Simulation summary

| crystal | space group | system | method | calculated band gap [eV] |
|---|---|---|---|---|
| NbMn2Ga | Fm-3m | spins ferromagnetic | HSE06 | 0.00 |